Simulation summary

tetragonal Nb₂MnFe [#123] by LAK => density of states within about 0.2 eV of the Fermi level 0.649 states/eV per atom, spin polarisation near the Fermi level 38.65 %, largest spin moment on one atom 2.490 μB
rhombohedral GaScO₃ [#167] by r²SCAN => elastic constant C13 92.49 GPa, elastic constant C33 187.9 GPa, elastic constant C44 70.57 GPa, Poisson's ratio (Hill average) 0.296, longitudinal speed of sound in a polycrystal 7.477 km/s, transverse speed of sound in a polycrystal 4.027 km/s
Ga4Al3As7 [Cm], Cm order with 48% unlike pairs by MACE-MPA-0 (machine-learned potential) => volume 23.5 Å³/atom
orthorhombic Ga₃PAsSb [#44] by PET-OMAD-S+D3(BJ) (machine-learned potential) => elastic Debye temperature 301.7 K
MgZn2SeTe2 [P3m1] by PET-MAD-S 1.6 (machine-learned potential) => lowest optical phonon at the zone centre (negative if imaginary) 42.82 cm⁻¹
rhombohedral Li₂IrFeO₄ [#166], at 3 GPa by MACE-MPA-0 (machine-learned potential) => volume 9.7 Å³/atom
hexagonal AgCu₄In [#187] by MACE-MPA-0 (machine-learned potential) => elastic constant C11 66.68 GPa, elastic constant C12 207.5 GPa, elastic constant C13 43.20 GPa, elastic constant C33 220.3 GPa, elastic constant C44 7.96 GPa
hexagonal ordered PdSe₀.₅Te₀.₅ [#187] by PBE => volume 20.4 Å³/atom